Simulation summary

crystal; space group; system; functional; remark; result
tetragonal In₅La₄Y; P4/mmm; -; rev-vdW-DF2; -; density of states within about 0.2 eV of the Fermi energy 0.555 states/eV per atom
tetragonal AlTa₂; I4/mcm; -; r2SCAN+SOC; -; density of states within about 0.2 eV of the Fermi energy 0.592 states/eV per atom
MgIn2As2; -; (10-10) film, about 10 Å thick (on the ordered crystal's own axes); BEEF-vdW; doubtful; density of states within about 0.2 eV of the Fermi energy 0.615 states/eV per atom
orthorhombic CoNiPt₂; Pmm2; -; DFT-r2SCAN; -; "density of states within about 0.2 eV of the Fermi energy 0.889 states/eV per atom; average Fermi velocity 3.567 10⁵ m/s; DOS spin polarization near EF -68.34 %; largest single-site spin moment (m_max) 2.192 μ_B"